Calculated properties

| Crystal | Space group | Method | Theoretical Eg (with SOC) [eV] |
|---|---|---|---|
| monoclinic Nb2Fe3Pt4 | C2/m, no. 12 | r²SCAN | 0.00 |